DFT results

Within HSE, orthorhombic MnFeGe (space group Pmmn) (+1.6% biaxial strain parallel to (001)) is found to have an average DOS within approximately ±0.2 eV of the Fermi level of 0.390 states/eV per atom, a spin polarization near the Fermi level of -9.23 % and a max. atomic spin moment m_s of 3.660 Bohr magnetons.